C3H20Cl2N2O5Pt (space group P-1) was studied in GW (G0W0 from r²SCAN), where its computed lowest direct bandgap equals 4.758 eV. Within HSE06, Sr4PBiS (space group I4mm) (at 3 GPa) is found to have a computed lowest direct bandgap of 1.264 eV and a harmonic average of the effective mass of holes over crystal directions of 0.531 m0.